Calculated properties

[r²SCAN+rVV10] Ga2SiS in P-4m2: crystal density = 3.87 g cm⁻³, energy above the convex hull of competing phases = 83 meV/atom, cohesive energy (E_coh) = 3.79 eV atom⁻¹
[r²SCAN+rVV10] Bi2Y2O in C2/m, monoclinic: crystal density = 7.95 g cm⁻³, energy above the convex hull of competing phases = 94 meV/atom, cohesive energy (E_coh) = 5.17 eV atom⁻¹, total density of states (TDOS) at EF = 0.20 per eV per atom
[DFT (PBEsol)] NiCoTi2 in P4/mmm, tetragonal: crystal density = 6.87 g cm⁻³, energy above the convex hull of competing phases = 31 meV/atom, total density of states (TDOS) at EF = 1.21 per eV per atom
[r2SCAN meta-GGA] IrBa2O4 in I4/mmm, tetragonal: crystal density = 8.20 g cm⁻³, energy above the convex hull of competing phases = 14 meV/atom, cohesive energy (E_coh) = 5.35 eV atom⁻¹, total density of states (TDOS) at EF = 0.38 per eV per atom
[r2SCAN meta-GGA] Bi3Sr5O12 in P-1, triclinic: crystal density = 6.75 g cm⁻³, energy above the convex hull of competing phases = 8 meV/atom, cohesive energy (E_coh) = 4.64 eV atom⁻¹, total density of states (TDOS) at EF = 0.14 per eV per atom
[r2SCAN meta-GGA] TaHfC2 in R-3m, rhombohedral: crystal density = 13.58 g cm⁻³, energy above the convex hull of competing phases = -15 meV/atom, cohesive energy (E_coh) = 8.32 eV atom⁻¹, total density of states (TDOS) at EF = 0.27 per eV per atom [experimental value: Ta0.5Hf0.5C (alloy, rock salt, Fm-3m): density = 13.6 g/cm³ (X-ray diffraction)]
[r2SCAN meta-GGA] NaNi2Al9 in P6/mmm: crystal density = 3.08 g cm⁻³, energy above the convex hull of competing phases = -25 meV/atom, cohesive energy (E_coh) = 3.86 eV atom⁻¹, total density of states (TDOS) at EF = 0.23 per eV per atom
[r2SCAN meta-GGA] IrZrNd in P4/nmm, tetragonal: crystal density = 9.74 g cm⁻³, energy above the convex hull of competing phases = -28 meV/atom, total density of states (TDOS) at EF = 1.04 per eV per atom
[r²SCAN+U] FeCu7Sr16O28 in P1, triclinic: crystal density = 5.39 g cm⁻³, energy above the convex hull of competing phases = 7 meV/atom
[r2SCAN meta-GGA] BeCu4Er in P-6m2, hexagonal: crystal density = 8.65 g cm⁻³, energy above the convex hull of competing phases = 45 meV/atom, total density of states (TDOS) at EF = 0.55 per eV per atom
[r2SCAN meta-GGA] Zn3Se2S in Cc, monoclinic: crystal density = 4.94 g cm⁻³, energy above the convex hull of competing phases = 5 meV/atom, cohesive energy (E_coh) = 2.95 eV atom⁻¹
[r²SCAN+rVV10] Bi2Au3Na3 in R-3m, rhombohedral: crystal density = 8.92 g cm⁻³, energy above the convex hull of competing phases = 22 meV/atom, cohesive energy (E_coh) = 2.80 eV atom⁻¹, total density of states (TDOS) at EF = 0.04 per eV per atom
[r2SCAN meta-GGA] Nb2B in P-3m1, trigonal: crystal density = 7.40 g cm⁻³, cohesive energy (E_coh) = 6.70 eV atom⁻¹, total density of states (TDOS) at EF = 0.657 per eV per atom
[r2SCAN meta-GGA] Ga2BaSe4 in Cccm, orthorhombic: crystal density = 4.77 g cm⁻³, energy above the convex hull of competing phases = -38 meV/atom, cohesive energy (E_coh) = 3.83 eV atom⁻¹ [experimental value: density = 4.78 g/cm³ (SrAl2Se4 type, directly measured density)]
[DFT (PBEsol)] AlCoV in Cmcm, orthorhombic: crystal density = 6.38 g cm⁻³, energy above the convex hull of competing phases = -1 meV/atom, total density of states (TDOS) at EF = 0.43 per eV per atom
[r2SCAN meta-GGA] Au2Sr5O8 in I4/mmm, tetragonal: crystal density = 7.07 g cm⁻³, energy above the convex hull of competing phases = -32 meV/atom, cohesive energy (E_coh) = 4.77 eV atom⁻¹
[r2SCAN meta-GGA] OsHf7O16 in Fm-3m, cubic: crystal density = 11.03 g cm⁻³, energy above the convex hull of competing phases = 126 meV/atom, cohesive energy (E_coh) = 7.42 eV atom⁻¹
[r2SCAN meta-GGA] Cu3LiS3 in R-3, rhombohedral: crystal density = 4.27 g cm⁻³, energy above the convex hull of competing phases = 39 meV/atom, cohesive energy (E_coh) = 3.67 eV atom⁻¹, total density of states (TDOS) at EF = 0.79 per eV per atom
[r2SCAN meta-GGA] Hf2ZnB2 in Cmmm: crystal density = 11.35 g cm⁻³, energy above the convex hull of competing phases = -8 meV/atom, cohesive energy (E_coh) = 6.06 eV atom⁻¹, total density of states (TDOS) at EF = 0.19 per eV per atom
[r2SCAN meta-GGA] PtAs in P63/mmc, hexagonal: crystal density = 12.61 g cm⁻³, energy above the convex hull of competing phases = 192 meV/atom, cohesive energy (E_coh) = 4.53 eV atom⁻¹, total density of states (TDOS) at EF = 0.48 per eV per atom
[r²SCANh] Cu6GaO8 in Fm-3m: crystal density = 5.28 g cm⁻³, energy above the convex hull of competing phases = 101 meV/atom
[r²SCAN+U] Ti7GaF24 in P-1, triclinic: crystal density = 3.32 g cm⁻³, energy above the convex hull of competing phases = 1 meV/atom
[r2SCAN meta-GGA] Ni6Sc2Si in C2/m, monoclinic: crystal density = 6.76 g cm⁻³, energy above the convex hull of competing phases = 37 meV/atom, cohesive energy (E_coh) = 5.02 eV atom⁻¹, total density of states (TDOS) at EF = 0.48 per eV per atom
[r²SCAN+rVV10] post-perovskite MgGeO3 in Cmcm, orthorhombic: crystal density = 5.33 g cm⁻³, energy above the convex hull of competing phases = 125 meV/atom, cohesive energy (E_coh) = 5.15 eV atom⁻¹ [experimental value: MgGeO3 (ilmenite, R-3): density = 4.97 g/cm³]
[r2SCAN meta-GGA] Zr5Pb3Te in P63/mcm: crystal density = 9.55 g cm⁻³, energy above the convex hull of competing phases = 35 meV/atom, cohesive energy (E_coh) = 4.85 eV atom⁻¹, total density of states (TDOS) at EF = 0.29 per eV per atom
[r²SCANh] Cu16CdSnB14Se32 in I-4, no spin: crystal density = 5.73 g cm⁻³
[r2SCAN meta-GGA] Al5Co4Si in C2/m, monoclinic: crystal density = 5.09 g cm⁻³, energy above the convex hull of competing phases = 99 meV/atom, cohesive energy (E_coh) = 4.54 eV atom⁻¹, total density of states (TDOS) at EF = 0.54 per eV per atom
[r²SCAN+rVV10] ScPt2In2 in Pmmn: crystal density = 11.10 g cm⁻³, energy above the convex hull of competing phases = 20 meV/atom, cohesive energy (E_coh) = 5.22 eV atom⁻¹, total density of states (TDOS) at EF = 0.46 per eV per atom
[r2SCAN meta-GGA] Zn2Pt3La in P6/mmm, hexagonal: crystal density = 13.17 g cm⁻³, energy above the convex hull of competing phases = -33 meV/atom, cohesive energy (E_coh) = 4.91 eV atom⁻¹, total density of states (TDOS) at EF = 0.39 per eV per atom
[r²SCAN+rVV10] Tb5SiTe4 in I4/m, tetragonal: crystal density = 7.83 g cm⁻³, energy above the convex hull of competing phases = 16 meV/atom, total density of states (TDOS) at EF = 0.45 per eV per atom
[r²SCAN+rVV10] CdCuAgGeSe4 in I-4, tetragonal: crystal density = 5.75 g cm⁻³, energy above the convex hull of competing phases = 13 meV/atom, cohesive energy (E_coh) = 3.31 eV atom⁻¹
[r2SCAN meta-GGA] TaNi5 in Cmmm: crystal density = 11.43 g cm⁻³, energy above the convex hull of competing phases = 28 meV/atom, cohesive energy (E_coh) = 5.40 eV atom⁻¹, total density of states (TDOS) at EF = 0.72 per eV per atom